Calculated properties

r²SCAN+rVV10 predicts that the etch step (*Ge)(*GeH)2Ge• + CCl4(g) → (*Ge)(*GeH)2GeCl + CCl3(g) (the dangling bond taking Cl from CCl4) on Ge(110), with one H on each top Ge atom (1.36 nm² cell) has a product Ge-Cl bond length (new bond) of 2.21 Å.